r2SCAN+rVV10 predicts that copper(II) hypophosphite in P21/c has an energy per unit area required to peel a layer from the bulk of 15.8 meV Å⁻², an exfoliation energy of 23 meV per atom, a monolayer ionization energy of 5.57 eV, an electron affinity (EA) of a single layer of 3.68 eV and a monolayer total magnetic moment of 1 μB per formula unit.

r2SCAN+rVV10 gives Zr2Te4O11Cl2 in P-1 an energy per unit area required to peel a layer from the bulk of 32.5 meV Å⁻², an exfoliation energy of 69 meV per atom and a rigid-layer exfoliation energy of 42.4 meV Å⁻².